We ran PET-MAD-S 1.6 (machine-learned potential) on ZrSiC2 (10-10) [No. 186] (14.2 Å thick layer) and found that its surface energy γ is 1.01 J m-2. When TiSiO4 (010) [No. 65] (12.5 Å thick layer) is calculated with DFT-PBE (remark: doubtful: it includes the strain energy of another functional's geometry), the surface energy γ is 0.79 J m-2.